DFT results

Crystal & Symmetry & Theory & Atomic volume [A^3/atom] \\
\hline
NiPtSi & #216 & PBE & 14.8 \\